{"formula": "pristine (100) facet of Cu", "case": "ordered monolayer of the phosphonic acid C18H39O3P (R-PO(OH)2 → RPO3H* + ½ H2, R = octadecyl), 1-molecule cell, 3.94 molecules/nm²", "xc": "BEEF-vdW on rev-vdW-DF2 geometries", "remark": "this kind of calculation missed its lab check; such changes were mostly too negative", "coating-induced work function change [eV]": -1.28}